| Formula | Theory | Remark | Reaction energy at infinite separation of the adsorbed species [eV] |
|---|---|---|---|
| AlH2 + CoCl2 → AlH2Cl + CoCl reaction with all species adsorbed on Al/Co-terminated CoAl(110) | r²SCAN+rVV10//rev-vdW-DF2 | this method puts whole depositions too far uphill; the energy of spin polarization is rev-vdW-DF2's; the program warned about an electronic state; the slab's lower magnetic state isn't used | -0.96 |